Simulation summary

Compound	Symmetry	System	Theory	Typical distance from Pd to the nearest Pd [Å]	Typical distance from Pd to the nearest Ni [Å]	Typical distance from Pd to the nearest Si [Å]	Typical distance from Ni to the nearest Ni [Å]	Typical distance from Ni to the nearest Si [Å]	Typical distance from Si to the nearest Si [Å]
NiSi (nickel silicide)	Pnma, No. 62	palladium atoms randomly occupying nickel lattice sites, concentration 6% on the nickel sublattice, 3.1 per 100 sites overall	GGA-PBEsol	4.17	2.68	2.36	2.65	2.27	2.64